Relaxed structures from a DFT study of an O vacancy near the interface of HfO2 on Si(001)

They can include metastable forms and reference structures, such as a clean host or a free molecule. Learned potentials proposed many of the starting structures, and made any amorphous part.

A reaction's end (H6Hf39O89Si104, charge +2), relaxed in r2SCAN:
238
Lattice="10.8885 0 0 0 10.8885 0 -0.3885 -0.5417 31.6355" pbc="T T T"
O 1.305 9.323 0.149
O 1.193 4.113 0.238
Si 7.617 8.333 0.376
Si 0.148 10.463 0.421
Si 5.325 10.649 0.44
Si 2.416 3.049 0.516
Si -0.008 5.158 0.647
Si 7.422 3.144 0.715
Si 5.81 4.943 0.71
Si 2.364 8.19 0.686
Si 1.239 1.292 1.672
Si 9.302 9.444 1.681
Si 6.515 1.297 1.819
Si 9.294 3.991 1.896
Si 3.962 4.08 1.921
Si 6.679 6.755 1.891
Si 3.9 9.456 1.893
Si 1.129 6.713 1.975
Si 10.715 2.574 3.131
Si 7.991 10.833 3.099
Si 2.533 -0.014 3.18
Si 5.267 8.083 3.23
Si 10.604 8.117 3.195
Si 5.2 2.62 3.269
Si 2.575 5.409 3.274
Si 8.04 5.429 3.281
Si 9.339 1.271 4.525
Si 1.173 3.984 4.526
Si 1.134 9.489 4.515
Si 6.647 9.483 4.523
Si 3.86 1.284 4.626
Si 6.613 4.024 4.562
Si 3.897 6.768 4.627
Si 9.363 6.767 4.649
Si 5.274 -0.075 5.917
Si 10.676 -0.07 5.917
Si 2.506 2.662 5.948
Si 7.989 2.652 5.898
Si 5.254 5.376 5.949
Si 10.74 5.365 5.926
Si 2.499 8.136 5.917
Si 7.967 8.133 5.94
Si 1.14 1.299 7.283
Si 6.624 1.297 7.285
Si 3.881 4.019 7.311
Si 9.347 4.016 7.264
Si 1.184 6.741 7.305
Si 6.612 6.761 7.286
Si 3.89 9.469 7.271
Si 9.33 9.472 7.311
Si 2.527 -0.054 8.612
Si 10.689 2.666 8.646
Si 7.992 5.395 8.609
Si 5.232 8.101 8.642
Si 7.968 -0.06 8.675
Si 5.257 2.652 8.655
Si 2.537 5.386 8.685
Si 10.689 8.098 8.659
Si 3.863 1.288 10.002
Si 9.34 1.317 10.018
Si 1.152 4.015 10.034
Si 6.635 4.053 9.973
Si 3.913 6.743 10.039
Si 9.328 6.726 10.019
Si 1.191 9.472 9.983
Si 6.579 9.457 10.021
Si 10.734 -0.047 11.342
Si 7.993 2.723 11.344
Si 5.197 -0.074 11.378
Si 2.52 2.646 11.386
Si 5.288 5.37 11.384
Si 10.69 5.383 11.405
Si 2.535 8.118 11.361
Si 7.922 8.056 11.365
Si 6.552 1.396 12.615
Si 9.335 9.451 12.599
Si 3.905 4.009 12.72
Si 1.204 6.752 12.725
Si 1.174 1.294 12.785
Si 9.328 4.042 12.8
Si 6.605 6.7 12.823
Si 3.86 9.436 12.79
Si 7.961 0.015 13.793
Si 10.658 8.105 13.996
Si -0.155 2.698 14.15
Si 5.248 2.677 14.121
Si 2.615 5.403 14.083
Si 2.505 -0.085 14.176
Si 7.97 5.349 14.241
Si 5.192 8.041 14.165
Si 6.668 9.563 15.147
Si 9.208 1.305 15.276
Si 3.957 1.234 15.517
Si 1.255 4.102 15.493
Si 9.453 6.722 15.484
Si 1.095 9.389 15.456
Si 6.546 3.997 15.626
Si 3.878 6.675 15.668
Si 8.089 8.325 16.45
Si 10.295 10.601 16.537
Si 5.574 -0.011 16.736
Si 2.885 2.919 16.734
Si 1.97 7.607 16.707
Si 7.679 2.291 16.776
Si 0.344 5.847 16.808
Si 5.072 5.135 17.151
O 9.14 9.506 17.214
O 6.936 7.635 17.343
O 6.647 1.099 17.352
O 3.978 3.853 17.643
H 2.126 2.23 17.897
O 10.536 0.479 17.995
H 8.387 2.837 17.961
O 5.018 9.93 17.98
H 2.173 8.031 18.112
O 0.126 5.392 18.368
O 5.651 5.72 18.578
Hf 5.963 8.06 19.021
H 1.956 5.195 19.293
Hf 9.155 10.29 19.277
Hf 0.846 1.479 19.442
O 7.7 9.011 19.383
O 1.709 10.475 19.494
O 3.931 8.079 19.618
O 10.37 2.878 19.691
Hf 3.706 10.18 19.671
O 4.27 1.275 19.845
O 2.79 5.177 19.787
O 8.55 6.195 19.764
O 8.047 0.963 19.934
O 5.979 3.127 20.062
Hf 3.974 3.435 20.131
Hf 10.066 4.915 20.072
O 10.141 8.85 20.227
Hf 6.832 5.063 20.471
O 2.016 2.655 20.577
O 5.501 9.937 20.653
O 10.533 0.491 20.783
Hf 6.193 1.09 20.757
O 8.467 3.868 20.776
O 6.522 7.213 20.77
O 4.797 5.152 21.123
Hf 3.384 6.824 21.158
Hf 8.458 7.889 21.157
Hf 9.172 2.079 21.409
O 0.605 5.245 21.446
O 1.55 7.736 21.544
Hf 0.832 9.634 21.467
O 2.88 10.274 21.614
O 7.77 9.827 21.839
O 7.294 2.012 22.217
O 3.858 3.016 22.193
O 9.257 6.252 22.274
Hf 1.718 3.792 22.441
O 4.443 7.853 22.38
O 6.895 4.979 22.519
O -0.192 2.834 22.555
O 5.277 0.569 22.669
O 10.191 8.661 22.734
Hf 5.848 9.176 22.732
Hf 3.295 0.806 22.91
O 3.005 5.524 22.883
Hf 0.241 6.745 22.959
Hf 5.003 4.585 23.244
O 7.529 7.931 23.232
O 0.973 -0.333 23.338
O 9.203 0.803 23.38
O 1.997 2.158 23.631
Hf 8.716 9.746 23.715
Hf 7.903 6.002 24.007
Hf 0.153 1.446 24.127
Hf 6.847 1.492 24.143
O 0.885 5.017 24.058
O 1.636 7.734 24.322
O 6.809 10.362 24.298
O 5.841 3.184 24.372
O 3.32 -0.278 24.543
O 5.765 6 24.521
O 9.959 6.651 24.78
O 5.09 8.656 24.78
O 3.637 4.258 25.044
Hf 2.64 6.037 24.982
O 8.572 4.402 25.222
Hf 1.627 9.552 25.323
O 0.286 2.865 25.528
O 5.204 1.271 25.661
O 8.913 9.625 25.7
O 0.75 0.414 25.814
O 8.046 1.521 25.793
Hf 10.548 4.811 25.781
O 7.708 7.04 25.82
Hf 4.761 10.242 26.015
Hf 5.744 7.273 26.1
Hf 4.461 3.014 26.354
O 3.714 6.882 26.463
O 1.451 5.715 26.554
Hf 9.443 7.771 26.587
O 0.375 8.7 26.725
O 3.031 9.503 26.832
Hf 7.876 3.283 26.932
O 6.013 4.177 26.874
O 6.273 9.206 27.074
O 2.584 2.691 27.31
Hf 8.05 -0.147 27.359
Hf 0.543 1.838 27.382
O 9.862 3.411 27.375
O 9.931 6 27.504
O 9.857 0.517 27.879
O 4.52 0.273 28.013
O 7.141 1.675 28.056
O 6.176 6.733 28.102
Hf 2.462 6.734 28.164
O 8.947 8.908 28.212
O 1.46 0.238 28.574
O 3.767 5.28 28.614
O 4.797 2.931 28.741
Hf -0.055 9.74 28.744
O 7.872 4.309 28.76
Hf 5.912 4.886 28.892
Hf 3.12 9.951 28.916
Hf 10.226 4.662 29.042
O 1.626 8.487 29.031
O 0.63 3.001 29.087
Hf 2.611 3.62 29.137
O 4.287 8.313 29.14
O 6.95 -0.477 29.225
O 1.306 5.402 29.179
Hf 6.304 8.457 29.218
Hf 5.681 1.154 29.328
O 7.454 7.318 30.47
O 10.207 10.263 30.536
O 4.384 -0.135 30.627
O 2.828 2.421 30.726
O 5.347 4.843 30.782
H 7.223 2.265 30.858
O 9.819 5.137 30.904
H 2.635 6.98 31.161
O 6.031 8.946 31.542

A reaction's end (H6Hf39O89Si104, charge +2), relaxed in r2SCAN:
238
Lattice="10.8885 0 0 0 10.8885 0 -0.3885 -0.5417 31.6355" pbc="T T T"
O 1.187 4.105 0.242
O 1.297 9.314 0.158
Si 7.609 8.324 0.375
Si 0.135 10.449 0.428
Si 5.319 10.637 0.442
Si 2.413 3.043 0.517
Si 10.874 5.149 0.648
Si 7.416 3.133 0.714
Si 5.806 4.934 0.702
Si 2.357 8.18 0.693
Si 1.231 1.284 1.67
Si 9.292 9.432 1.689
Si 6.507 1.287 1.822
Si 9.287 3.983 1.897
Si 3.957 4.074 1.921
Si 6.671 6.745 1.89
Si 3.893 9.447 1.898
Si 1.12 6.703 1.98
Si 10.708 2.566 3.132
Si 7.982 10.824 3.105
Si 2.524 -0.022 3.182
Si 5.261 8.073 3.233
Si 10.596 8.107 3.202
Si 5.193 2.613 3.272
Si 2.568 5.4 3.278
Si 8.032 5.42 3.283
Si 9.331 1.264 4.53
Si 1.165 3.975 4.531
Si 1.126 9.481 4.521
Si 6.638 9.473 4.53
Si 3.852 1.276 4.629
Si 6.605 4.016 4.567
Si 3.889 6.76 4.632
Si 9.354 6.757 4.655
Si 5.264 -0.083 5.923
Si 10.669 -0.077 5.923
Si 7.981 2.644 5.904
Si 10.732 5.356 5.933
Si 2.491 8.128 5.923
Si 7.959 8.124 5.947
Si 2.498 2.654 5.955
Si 5.247 5.367 5.955
Si 1.133 1.291 7.291
Si 6.616 1.289 7.292
Si 3.873 4.011 7.319
Si 9.339 4.008 7.272
Si 1.175 6.733 7.313
Si 6.604 6.753 7.295
Si 3.881 9.461 7.279
Si 9.322 9.464 7.319
Si 2.519 -0.062 8.623
Si 7.984 5.387 8.619
Si 7.96 -0.067 8.683
Si 5.249 2.644 8.664
Si 10.681 2.658 8.656
Si 2.529 5.378 8.694
Si 5.224 8.094 8.651
Si 10.681 8.09 8.668
Si 3.855 1.28 10.013
Si 9.332 1.309 10.028
Si 1.144 4.007 10.044
Si 6.626 4.046 9.985
Si 3.904 6.736 10.05
Si 9.32 6.719 10.03
Si 6.571 9.45 10.031
Si 1.181 9.465 9.995
Si 5.19 -0.081 11.39
Si 10.724 -0.055 11.355
Si 2.512 2.638 11.397
Si 7.985 2.717 11.355
Si 5.28 5.364 11.396
Si 10.683 5.376 11.416
Si 7.914 8.049 11.377
Si 2.526 8.11 11.373
Si 6.547 1.388 12.628
Si 9.326 9.443 12.617
Si 3.897 4.001 12.732
Si 1.195 6.745 12.739
Si 1.164 1.287 12.798
Si 9.32 4.036 12.813
Si 6.598 6.695 12.837
Si 3.852 9.427 12.802
Si 7.953 0.009 13.813
Si 10.651 8.096 14.014
Si 5.24 2.669 14.131
Si 2.607 5.394 14.097
Si 2.495 -0.094 14.188
Si -0.164 2.692 14.165
Si 5.183 8.035 14.181
Si 7.963 5.344 14.255
Si 6.654 9.562 15.167
Si 9.201 1.299 15.297
Si 3.947 1.228 15.525
Si 1.245 4.098 15.51
Si 9.443 6.717 15.506
Si 1.089 9.382 15.473
Si 6.538 3.99 15.638
Si 3.868 6.666 15.683
Si 8.078 8.324 16.466
Si 10.293 10.599 16.558
Si 2.875 2.908 16.746
Si 1.963 7.599 16.727
Si 5.556 -0.012 16.758
Si 7.667 2.286 16.793
Si 0.336 5.84 16.832
Si 5.065 5.126 17.164
O 9.13 9.509 17.225
O 6.913 7.631 17.346
O 6.628 1.101 17.373
O 3.975 3.835 17.661
H 2.118 2.208 17.904
O 10.544 0.465 18.022
H 8.376 2.836 17.975
O 4.997 9.94 18.01
H 2.178 8.021 18.131
O 0.129 5.377 18.391
O 5.65 5.71 18.592
Hf 5.97 8.053 19.043
H 1.983 5.218 19.292
Hf 9.156 10.272 19.297
O 7.721 8.974 19.376
Hf 0.864 1.453 19.468
O 1.728 10.451 19.506
O 3.942 8.079 19.648
O 10.391 2.857 19.719
O 8.56 6.175 19.742
Hf 3.711 10.166 19.716
O 2.829 5.201 19.766
O 8.058 0.966 19.919
O 4.265 1.262 19.881
O 5.976 3.124 20.024
Hf 3.976 3.446 20.12
Hf 10.077 4.898 20.1
O 10.198 8.819 20.167
Hf 6.84 5.053 20.462
O 2.033 2.675 20.562
Hf 6.209 1.106 20.726
O 8.462 3.845 20.739
O 5.537 9.926 20.667
O 10.54 0.466 20.814
O 6.541 7.203 20.79
O 4.811 5.125 21.141
Hf 8.528 7.837 21.139
Hf 3.417 6.809 21.189
Hf 9.179 2.076 21.407
O 0.669 5.204 21.44
Hf 0.802 9.583 21.482
O 1.586 7.715 21.556
O 2.801 10.346 21.686
O 7.909 9.794 21.79
O 7.285 2.037 22.177
O 3.871 2.985 22.213
O 9.297 6.132 22.229
O 4.46 7.883 22.387
Hf 1.732 3.747 22.457
O 6.913 4.947 22.514
O -0.19 2.827 22.568
O 10.162 8.503 22.615
O 5.366 0.534 22.668
Hf 5.95 9.133 22.708
Hf 3.415 0.823 22.931
O 3.03 5.497 22.898
Hf 0.273 6.675 22.947
O 7.601 7.892 23.207
Hf 5.035 4.538 23.259
O 9.138 0.886 23.403
O 0.644 10.379 23.454
O 1.965 2.038 23.577
Hf 8.859 9.757 23.665
Hf 7.927 5.97 23.988
Hf 6.92 1.444 24.106
O 0.911 4.964 24.067
Hf 0.126 1.429 24.154
O 6.944 10.319 24.211
O 1.632 7.682 24.329
O 5.896 3.141 24.376
O 3.244 -0.328 24.523
O 5.763 5.988 24.506
O 9.968 6.611 24.759
O 5.144 8.686 24.761
O 3.65 4.197 25.047
Hf 2.665 6 24.985
O 8.586 4.371 25.219
Hf 1.567 9.515 25.325
O 0.304 2.848 25.539
O 5.175 1.212 25.596
O 8.965 9.595 25.661
O 0.766 0.412 25.845
O 8.056 1.479 25.812
Hf 10.558 4.79 25.785
O 7.715 7.006 25.802
Hf 4.695 10.212 26.017
Hf 5.759 7.274 26.079
Hf 4.474 2.958 26.361
O 3.734 6.876 26.447
O 1.469 5.692 26.554
Hf 9.433 7.749 26.576
O 0.373 8.656 26.754
O 2.992 9.477 26.845
Hf 7.877 3.263 26.926
O 6.011 4.148 26.868
O 6.264 9.21 27.057
Hf 8.039 -0.162 27.334
O 2.59 2.669 27.318
Hf 0.543 1.817 27.402
O 9.864 3.388 27.38
O 9.938 5.979 27.493
O 9.845 0.491 27.883
O 4.495 0.272 28.007
O 7.118 1.658 28.043
O 6.185 6.727 28.082
Hf 2.466 6.731 28.157
O 8.924 8.884 28.192
O 1.441 0.22 28.602
O 3.77 5.281 28.611
O 4.795 2.922 28.74
O 7.871 4.297 28.748
Hf -0.073 9.715 28.751
Hf 5.913 4.878 28.879
Hf 3.105 9.936 28.928
Hf 10.232 4.65 29.041
O 0.636 2.997 29.096
Hf 2.617 3.617 29.135
O 4.288 8.304 29.129
O 1.621 8.473 29.05
O 6.94 -0.487 29.216
O 1.309 5.4 29.174
Hf 6.305 8.446 29.208
Hf 5.669 1.137 29.325
O 7.448 7.31 30.468
O 10.182 10.231 30.541
O 4.375 -0.148 30.627
O 2.828 2.421 30.727
O 5.353 4.831 30.772
H 7.217 2.249 30.858
O 9.818 5.126 30.901
H 2.626 6.97 31.168
O 6.025 8.938 31.541

A reaction's end (H6Hf39O89Si104, charge +2), relaxed in HSE06:
238
Lattice="10.8885 0 0 0 10.8885 0 -0.3885 -0.5417 31.6355" pbc="T T T"
O 1.307 9.331 0.181
O 1.181 4.106 0.269
Si 7.615 8.344 0.397
Si 0.151 10.471 0.435
Si 2.409 3.052 0.539
Si 5.327 10.653 0.458
Si 5.811 4.947 0.731
Si 10.875 5.158 0.661
Si 2.36 8.198 0.718
Si 7.417 3.151 0.753
Si 1.235 1.297 1.693
Si 9.302 9.454 1.696
Si 6.51 1.299 1.845
Si 9.291 3.999 1.917
Si 3.958 4.083 1.936
Si 6.676 6.762 1.907
Si 3.898 9.464 1.914
Si 1.121 6.714 1.991
Si 7.991 -0.051 3.115
Si 10.712 2.579 3.145
Si 2.53 -0.007 3.196
Si 5.265 8.088 3.244
Si 10.598 8.121 3.206
Si 5.194 2.624 3.283
Si 2.572 5.413 3.286
Si 8.036 5.436 3.294
Si 9.336 1.276 4.537
Si 1.171 3.987 4.535
Si 1.131 9.491 4.522
Si 6.646 9.486 4.533
Si 3.857 1.288 4.64
Si 6.609 4.028 4.568
Si 3.894 6.772 4.636
Si 9.359 6.772 4.66
Si 5.272 -0.073 5.922
Si 10.674 -0.068 5.921
Si 7.985 2.656 5.901
Si 10.738 5.369 5.93
Si 2.495 8.139 5.921
Si 7.964 8.137 5.947
Si 2.502 2.667 5.956
Si 5.251 5.378 5.952
Si 1.137 1.301 7.284
Si 6.622 1.3 7.286
Si 3.879 4.022 7.313
Si 9.345 4.018 7.263
Si 1.182 6.744 7.306
Si 6.61 6.763 7.287
Si 3.888 9.47 7.27
Si 9.328 9.474 7.314
Si 2.525 -0.053 8.607
Si 10.685 2.667 8.642
Si 7.99 5.396 8.604
Si 5.229 8.102 8.637
Si 7.966 -0.057 8.672
Si 5.255 2.653 8.652
Si 2.535 5.388 8.683
Si 10.687 8.098 8.655
Si 3.862 1.287 9.994
Si 9.338 1.318 10.011
Si 1.149 4.015 10.025
Si 6.634 4.054 9.965
Si 3.912 6.745 10.033
Si 9.326 6.725 10.011
Si 1.189 9.473 9.975
Si 6.576 9.458 10.012
Si 10.732 -0.047 11.329
Si 7.992 2.724 11.332
Si 2.534 8.12 11.349
Si 7.919 8.055 11.35
Si 5.195 -0.074 11.367
Si 2.517 2.644 11.37
Si 5.287 5.369 11.371
Si 10.689 5.382 11.393
Si 6.553 1.395 12.598
Si 9.332 9.449 12.58
Si 3.904 4.003 12.698
Si 1.204 6.751 12.706
Si 1.173 1.293 12.768
Si 9.327 4.04 12.785
Si 6.605 6.7 12.805
Si 3.858 9.436 12.777
Si 7.96 0.011 13.773
Si 10.657 8.102 13.971
Si -0.157 2.694 14.129
Si 5.247 2.674 14.097
Si 2.616 5.399 14.056
Si 5.191 8.038 14.143
Si 2.502 -0.085 14.159
Si 7.969 5.349 14.219
Si 6.665 9.56 15.127
Si 9.209 1.298 15.254
Si 1.089 9.386 15.428
Si 3.959 1.234 15.493
Si 1.255 4.102 15.461
Si 9.453 6.723 15.457
Si 6.542 3.997 15.597
Si 3.879 6.666 15.635
Si 8.093 8.327 16.428
Si 10.29 10.593 16.522
Si 5.572 -0.014 16.714
Si 7.673 2.289 16.737
Si 2.889 2.928 16.703
Si 1.97 7.599 16.664
Si 0.343 5.843 16.774
Si 5.072 5.135 17.126
O 9.138 9.502 17.2
O 6.644 1.101 17.309
O 6.947 7.644 17.328
O 3.972 3.866 17.609
H 2.134 2.234 17.866
H 8.377 2.832 17.925
O 10.539 0.461 17.981
O 5.023 9.936 17.965
H 2.191 8.023 18.066
O 0.124 5.382 18.33
O 5.653 5.718 18.548
Hf 5.971 8.052 19.005
H 1.971 5.197 19.293
Hf 9.157 10.285 19.271
Hf 0.848 1.476 19.423
O 7.705 9.002 19.386
O 1.718 10.485 19.487
O 3.94 8.081 19.606
O 10.361 2.863 19.672
Hf 3.718 10.181 19.666
O 4.279 1.276 19.849
O 2.787 5.17 19.808
O 8.563 6.178 19.783
O 8.043 0.946 19.945
Hf 10.076 4.894 20.039
O 5.982 3.123 20.089
Hf 3.978 3.428 20.143
O 10.127 8.854 20.25
Hf 6.841 5.052 20.486
O 2.01 2.652 20.562
O 5.506 9.942 20.65
O 6.526 7.196 20.745
O 10.537 0.488 20.758
Hf 6.188 1.081 20.776
O 8.484 3.863 20.792
O 4.802 5.158 21.12
Hf 3.39 6.832 21.154
Hf 8.438 7.888 21.16
Hf 9.175 2.065 21.407
O 0.574 5.25 21.443
O 1.547 7.736 21.544
Hf 0.843 9.639 21.458
O 2.901 10.245 21.593
O 7.75 9.819 21.855
O 7.305 1.983 22.239
O 3.84 3.039 22.181
O 9.245 6.295 22.31
Hf 1.711 3.803 22.427
O 4.457 7.844 22.378
O -0.181 2.825 22.541
O 6.892 4.979 22.53
O 5.245 0.567 22.676
Hf 5.834 9.187 22.748
O 10.226 8.705 22.774
Hf 3.245 0.775 22.921
O 3.001 5.537 22.878
Hf 0.232 6.762 22.965
Hf 4.992 4.602 23.242
O 7.516 7.937 23.239
O 1.065 -0.266 23.291
O 9.249 0.774 23.37
O 2.011 2.188 23.636
Hf 8.701 9.744 23.723
Hf 7.901 6.008 24.02
Hf 0.17 1.459 24.117
O 0.885 5.032 24.056
Hf 6.807 1.496 24.159
O 1.635 7.747 24.328
O 6.797 10.37 24.307
O 5.794 3.18 24.375
O 5.774 5.997 24.532
O 3.33 -0.286 24.563
O 9.961 6.652 24.797
O 5.093 8.651 24.798
O 3.635 4.284 25.04
Hf 2.629 6.047 24.983
O 8.575 4.407 25.237
Hf 1.638 9.553 25.341
O 0.285 2.865 25.531
O 5.196 1.27 25.683
O 8.9 9.616 25.71
O 0.746 0.411 25.796
O 8.027 1.526 25.787
Hf 10.549 4.812 25.788
O 7.71 7.041 25.831
Hf 4.768 10.237 26.032
Hf 5.746 7.265 26.115
Hf 4.457 3.028 26.336
O 3.712 6.879 26.468
O 1.452 5.722 26.559
Hf 9.449 7.769 26.592
O 0.374 8.711 26.732
O 3.035 9.501 26.841
Hf 7.883 3.277 26.945
O 6.016 4.156 26.889
O 6.271 9.189 27.089
O 2.596 2.69 27.311
Hf 8.062 -0.158 27.37
Hf 0.552 1.834 27.378
O 9.871 3.413 27.38
O 9.939 5.996 27.512
O 9.868 0.514 27.878
O 4.533 0.25 28.03
O 7.161 1.66 28.07
O 6.174 6.721 28.12
Hf 2.472 6.722 28.171
O 8.963 8.912 28.217
O 1.468 0.231 28.568
O 3.774 5.262 28.617
O 4.805 2.914 28.769
O 7.872 4.298 28.765
Hf -0.047 9.74 28.75
Hf 5.911 4.866 28.908
Hf 3.125 9.942 28.926
Hf 10.24 4.657 29.048
O 1.631 8.481 29.031
O 0.641 2.996 29.078
Hf 2.619 3.606 29.146
O 6.957 -0.493 29.228
O 1.321 5.387 29.185
O 4.285 8.306 29.152
Hf 6.299 8.448 29.231
Hf 5.696 1.139 29.332
O 7.452 7.332 30.495
O 10.227 10.266 30.548
O 4.396 -0.135 30.641
O 2.811 2.425 30.748
O 5.357 4.831 30.8
H 7.221 2.267 30.897
O 9.831 5.125 30.909
H 2.629 6.993 31.192
O 6.03 8.952 31.567

A reaction's end (H6Hf39O89Si104, charge +2), relaxed in HSE06:
238
Lattice="10.8885 0 0 0 10.8885 0 -0.3885 -0.5417 31.6355" pbc="T T T"
O 1.308 9.344 0.181
O 1.181 4.129 0.287
Si 7.624 8.366 0.406
Si 0.148 10.48 0.425
Si 5.342 10.683 0.443
Si 2.397 3.062 0.556
Si 5.813 4.957 0.748
Si 10.866 5.175 0.663
Si 2.366 8.212 0.707
Si 7.423 3.168 0.762
Si 1.224 1.308 1.692
Si 9.308 9.473 1.701
Si 6.512 1.319 1.849
Si 9.291 4.016 1.925
Si 3.956 4.096 1.942
Si 6.677 6.783 1.909
Si 3.906 9.487 1.893
Si 1.121 6.735 1.982
Si 7.994 -0.029 3.111
Si 10.71 2.594 3.144
Si 2.534 0.009 3.181
Si 5.263 8.113 3.232
Si 10.605 8.142 3.202
Si 5.196 2.643 3.284
Si 2.57 5.435 3.278
Si 8.038 5.459 3.293
Si 9.334 1.297 4.533
Si 1.17 4.008 4.522
Si 1.136 9.513 4.512
Si 6.646 9.507 4.522
Si 3.853 1.306 4.63
Si 6.61 4.052 4.561
Si 3.893 6.798 4.622
Si 9.362 6.795 4.652
Si 5.272 -0.051 5.907
Si 10.677 -0.046 5.908
Si 2.499 2.689 5.941
Si 7.985 2.681 5.892
Si 5.252 5.406 5.936
Si 10.74 5.389 5.915
Si 2.497 8.162 5.907
Si 7.964 8.16 5.933
Si 9.346 4.046 7.248
Si 1.131 1.327 7.271
Si 6.62 1.323 7.267
Si 3.879 4.047 7.287
Si 1.183 6.766 7.285
Si 6.609 6.789 7.271
Si 3.887 9.495 7.254
Si 9.329 9.497 7.294
Si 2.527 -0.022 8.585
Si 7.965 -0.033 8.648
Si 5.253 2.681 8.624
Si 10.678 2.695 8.629
Si 7.992 5.424 8.585
Si 5.231 8.131 8.62
Si 10.688 8.12 8.629
Si 2.538 5.41 8.655
Si 6.632 4.077 9.934
Si 1.186 9.502 9.939
Si 3.865 1.319 9.968
Si 9.324 1.341 9.993
Si 1.156 4.041 9.997
Si 3.914 6.765 10.002
Si 9.329 6.754 9.988
Si 6.58 9.487 9.992
Si 5.197 -0.037 11.341
Si 10.725 -0.026 11.295
Si 2.519 2.669 11.346
Si 7.969 2.748 11.316
Si 5.297 5.398 11.337
Si 7.924 8.088 11.327
Si 2.539 8.154 11.299
Si 10.695 5.406 11.357
Si 6.537 1.417 12.609
Si 1.191 6.809 12.649
Si 9.316 9.499 12.561
Si 1.166 1.311 12.726
Si 3.901 4.046 12.662
Si 9.328 4.059 12.734
Si 3.863 9.467 12.726
Si 6.613 6.727 12.77
Si 7.963 0.052 13.796
Si 10.648 8.145 13.928
Si 2.637 5.49 13.978
Si 2.483 -0.085 14.104
Si 5.226 2.74 14.121
Si 10.709 2.694 14.074
Si 5.209 8.093 14.088
Si 7.991 5.369 14.163
Si 6.692 9.561 15.13
Si 9.231 1.314 15.29
Si 1.235 4.148 15.318
Si 9.473 6.737 15.396
Si 1.094 9.392 15.399
Si 3.957 1.132 15.499
Si 6.606 4.034 15.579
Si 3.915 6.739 15.567
Si 3.105 3.121 16.229
Si 8.117 8.31 16.426
Si 10.327 10.593 16.543
Si 1.994 7.608 16.623
Si 0.359 5.855 16.709
Si 5.597 -0.068 16.756
Si 7.671 2.292 16.762
Si 5.144 5.24 17.03
O 9.174 9.481 17.188
O 6.626 1.104 17.296
O 3.995 3.986 17.294
O 6.987 7.623 17.328
O 10.617 0.407 18.012
H 8.354 2.832 17.962
H 2.211 8.034 18.023
O 5.02 9.866 17.962
H 1.839 2.879 18.15
O 0.036 5.337 18.201
O 5.625 5.748 18.502
H 1.808 3.353 18.759
Hf 5.969 7.945 19.035
Hf 9.213 10.184 19.282
O 7.718 8.951 19.402
O 1.703 10.284 19.523
Hf 0.901 1.301 19.588
O 3.915 7.882 19.593
Hf 3.709 9.987 19.719
O 10.574 2.827 19.761
O 8.598 6.122 19.847
O 8.128 0.869 19.918
O 4.39 1.068 19.894
Hf 10.13 4.849 19.974
O 6.061 3.018 20.085
O 10.119 8.758 20.317
Hf 4.08 3.155 20.42
O 2.558 4.517 20.47
Hf 6.882 4.929 20.537
O 5.504 9.691 20.629
O 8.561 3.778 20.749
O 6.539 7.084 20.738
O 10.528 0.374 20.804
Hf 6.29 0.793 20.816
O 2.161 1.996 20.978
O 4.869 5.037 21.15
Hf 3.377 6.601 21.172
Hf 8.388 7.842 21.192
Hf 9.193 1.996 21.444
O 0.388 5.27 21.527
Hf 0.886 9.522 21.516
O 1.552 7.618 21.596
O 2.959 10.056 21.626
O 7.631 9.89 21.887
O 7.308 1.882 22.232
Hf 1.67 3.817 22.304
O 4.118 2.828 22.358
O 9.167 6.352 22.417
O 4.442 7.657 22.356
O -0.192 2.807 22.546
O 6.948 4.912 22.564
O 5.24 0.4 22.66
Hf 3.196 0.789 22.823
Hf 5.72 9.095 22.819
O 10.227 8.734 22.86
O 3.052 5.413 22.951
Hf 0.179 6.749 23.028
O 1.126 -0.231 23.244
O 7.459 7.961 23.243
Hf 5.055 4.54 23.327
O 9.284 0.749 23.381
O 2.046 2.251 23.646
Hf 8.645 9.754 23.743
Hf 0.233 1.472 24.111
O 0.882 5.03 24.065
Hf 7.89 6.009 24.064
Hf 6.765 1.475 24.161
O 1.65 7.722 24.357
O 6.727 10.34 24.433
O 3.32 -0.288 24.53
O 6.01 3.248 24.494
O 5.785 6.007 24.549
O 5.011 8.594 24.793
O 9.957 6.644 24.852
Hf 2.632 5.995 24.987
O 3.706 4.259 25.124
O 8.583 4.418 25.246
Hf 1.667 9.547 25.335
O 5.124 1.309 25.616
O 0.293 2.853 25.555
O 8.907 9.607 25.717
O 0.751 0.39 25.793
O 8.015 1.502 25.771
Hf 10.55 4.791 25.803
O 7.69 7.06 25.859
Hf 4.785 10.254 25.969
Hf 5.718 7.254 26.153
Hf 4.427 2.998 26.446
O 3.689 6.844 26.498
O 1.443 5.673 26.57
Hf 9.448 7.763 26.609
O 0.379 8.698 26.757
O 3.063 9.49 26.828
Hf 7.838 3.279 26.888
O 5.983 4.182 26.939
O 6.248 9.181 27.079
Hf 8.054 -0.154 27.345
Hf 0.525 1.818 27.387
O 2.554 2.69 27.362
O 9.822 3.382 27.37
O 9.926 5.981 27.526
O 9.857 0.495 27.879
O 4.528 0.291 27.983
O 7.124 1.67 28.027
O 6.162 6.722 28.146
Hf 2.403 6.679 28.166
O 8.943 8.905 28.229
O 1.461 0.217 28.567
O 3.728 5.267 28.677
Hf -0.043 9.727 28.742
O 4.777 2.926 28.782
O 7.867 4.296 28.762
Hf 5.9 4.874 28.924
Hf 3.143 9.934 28.881
Hf 10.144 4.622 29.047
O 1.656 8.47 29.031
O 0.577 2.977 29.096
O 6.962 -0.468 29.212
Hf 2.549 3.615 29.183
O 1.257 5.366 29.197
O 4.352 8.378 29.214
Hf 6.345 8.466 29.228
Hf 5.681 1.146 29.311
O 7.476 7.344 30.515
O 10.219 10.264 30.543
O 4.418 -0.085 30.64
O 2.786 2.423 30.767
O 5.362 4.834 30.822
H 7.231 2.29 30.909
O 9.796 5.12 30.922
H 2.632 6.997 31.188
O 6.063 8.991 31.581
